First-principles data

AgCuPd2 (space group #160) / r²SCAN / g(EF): 0.48 per eV per atom
PaIn3Y2Te6 (space group #12) / r²SCAN+rVV10 / g(EF): 0.26 per eV per atom
La4GeBiSe2 (space group #10) / r²SCAN+rVV10 / g(EF): 0.30 per eV per atom
Ta7Se12 (space group C2/m) / r²SCAN+rVV10 / g(EF): 0.38 per eV per atom